Calculated properties

Rb₂BiTaO₆ (space group Fm3̄m) / HSE06 / theoretical VBM–CBM gap 1.96 eV